Simulation summary

PBEsol gives Mo randomly substituted for Zr in N1 Zr1 (space group Fm-3m) (defect-to-lattice-site ratio 2.9:100, corresponding to 6% of the zirconium positions) a shortest Mo–Mo distance of 3.31 Å, a shortest Mo–Zr distance of 3.02 Å, a shortest Mo–N distance of 2.21 Å, a shortest Zr–Zr distance of 3.11 Å, a shortest Zr–N distance of 2.20 Å and a shortest N–N distance of 3.06 Å.